Task: estimate the r2SCAN+rVV10 result for the reaction GeH3SiH3(g) → GeH3* + SiH3* (dissociative adsorption) at the two atoms of one dimer (bare Si and bare Si) on otherwise passivated Si(001)-(2×1):H surface (simulation cell of area 2.36 nm²) (remark: its k-points omit Γ, so the gap may be too wide).
Answer: theoretical HOMO–LUMO gap of the thin slab before reaction (including surface states) 1.17 eV, theoretical band gap Eg of the thin slab with surface states at the transition-state geometry 1.22 eV and theoretical thin-slab band gap including surface states with the products adsorbed 1.97 eV

Q: What does ωB97M-V//r2SCAN+rVV10 give for the reaction H(g) + SiH2Cl* → SiH2* + HCl(g) (abstraction by a radical) at a surface Si atom on 3C-SiC(001)-2x1, H-covered except at the site (H on an adjacent Si, 1.52 nm² surface cell) (remark: r2SCAN+rVV10 missed its lab check on barriers)?
A: The activation barrier relative to the adsorbed state is 0.70 eV, the transition-state energy relative to the separated reactants is 0.74 eV, the backward barrier from the adsorbed products is 0.68 eV and the energetic span δE, max(Ej − Ei) with state j after state i, desorption included is 0.74 eV.

Q: What does r2SCAN+rVV10 on rev-vdW-DF2 geometries give for an ordered monolayer of the amine C18H39N (R-NH2 → RNH2*, R = octadecyl) on (110) face of bare copper (4.46 molecules/nm², 2 per cell) (remark: not checked against measurements)?
A: The bare-substrate work function is 4.55 eV.

Q: What does DFT-HSE06 give for a nearest-neighbor Va_Zr–P_Si pair in tetragonal O4SiZr in I4_1/amd, tetragonal (q = 0, S = 1/2, approximately C1 symmetry) (remark: this charge is never the stable one)?
A: The net unpaired spin on all oxygen atoms combined is 1.01 electrons, the net unpaired spin on all phosphorus atoms combined is 0.00 electrons, the net unpaired spin on all silicon atoms combined is -0.01 electrons and the net unpaired spin on all zirconium atoms combined is -0.01 electrons.

Q: What does HSE06 + transition-state theory with r2SCAN prefactors give for oxygen vacancy in amorphous In–Ga–Zn–O (In:Ga:Zn = 10:1:1) (sample average) (remark: a learned potential made the glass; not checked against measurements)?
A: The log10 of the defect diffusion coefficient in cm²/s at 100 °C, with the Fermi level at the CBM and trapping at charge 0 is -19.8, the log10 of the defect diffusion coefficient in cm²/s at 200 °C, with the Fermi level at the CBM and trapping at charge 0 is -15.9, the log10 of the defect diffusion coefficient in cm²/s at 300 °C, with the Fermi level at the CBM and trapping at charge 0 is -13.5 and the log10 of the defect diffusion coefficient in cm²/s at 400 °C, with the Fermi level at the CBM and trapping at charge 0 is -11.8.

Task: estimate the r2SCAN+rVV10//rev-vdW-DF2 result for the reaction N2H4* → 2 NH2* on Rh(111) precovered with 1.9 (MeCp) per nm² (A = 1.57 nm²) (remark: the same calculation in rev-vdW-DF2 missed its lab check on clean surfaces' barriers; any barrier to entering the layer is left out; the slab's lower magnetic state isn't used).
Answer: transition-state energy relative to the gas-phase reactant -0.85 eV

Q: What does LAK on r2SCAN geometries give for an O atom (of a hydroxyl; neighbours In at 2.15 Å (which has 5 O), In at 2.20 Å (6 O), In at 2.25 Å (6 O); H at 0.986 Å; 0.99 Å from the defect) at interstitial H (charge +1; as a hydroxyl; nearest metals In at 2.5 Å, In at 2.7 Å, Ga at 2.7 Å, In at 2.7 Å and In at 2.9 Å) in amorphous indium gallium oxide with an atomic In:Ga ratio of 2:1 (remark: such values missed their lab check; a learned potential made the glass)?
A: The oxygen-17 quadrupolar coupling C_Q is -5.50 MHz and the asymmetry parameter η of the electric field gradient tensor is 0.25.

Task: estimate the HSE06 on r2SCAN geometries result for an O atom (bonded to 1 In, 1 Ga and 2 Zn; 2.76 Å from the defect) at interstitial H (charge -1; as H on metal; nearest metals Zn at 1.6 Å, In at 1.9 Å, Zn at 2.4 Å, Zn at 2.5 Å and Ga at 2.9 Å) in non-crystalline In–Ga–Zn oxide with [In]:[Ga]:[Zn] = 2:1:3 (remark: such values missed their lab check; a learned potential made the glass; usually not the lowest form at this charge).
Answer: oxygen-17 quadrupolar coupling C_Q -3.32 MHz